Simulation summary

crystal	space group	system	functional	result
As2Se3	R-3m	sheet, 2 layers	PBE+D3	CBM depth below vacuum 4.74 eV
ordered W₀.₅Mo₀.₅N	P3m1, No. 156	substitutional S impurity at the N site (site 3 of 4), sublattice concentration 1/16	GGA-PBEsol	near-Fermi-level density of states (DOS, window half-width ≈ 0.4 eV) 0.423 states/eV per atom